[r2SCAN] rhombohedral Zr3NbV8 (R3m, rhombohedral): total magnetic moment per atom = 0.25 μ_B/atom